Calculated properties

compound  symmetry  case  method  remark  isotropic HFCC for lanthanum-139 [MHz]  axial component T of the ¹³⁹La A-tensor (A∥ = a_iso + 2T) [MHz]
hexagonal La2O3  P-3m1  Mn on La's site, charge +1, spin 3/2, about Cs symmetry, nucleus: La with 7 O at 2.37 to 2.70 Å, 3.91 Å from the atom with the most spin, mean of 2 alike  DD-PBE0 on HSE06 geometries  hardly checked against measurements for such a metal; this charge is never the stable one; the isotropic part lacks core polarization  0.26  -0.20